{"formula": "AlGa2NAs2", "sg": "Imm2, #44", "case": "+2.25% [100] uniaxial strain", "xc": "SevenNet-l3i5 (machine-learned potential)", "remark": "without LO-TO splitting", "highest-frequency Γ mode without LO–TO splitting [cm^-1]": 423}